According to r²SCAN+rVV10, the etch step (*F)2(*O)2(*OH)GaF → the surface without it + GaF3(g) (GaF3 leaving; once the site has reacted with 3 HF) on bare amorphous InGaZnO4 surface (1.16 nm² surface cell) (remark: one patch of a glass that a learned potential made; other bonds change too) has a ΔZPE for the step to the separated products of -0.03 eV.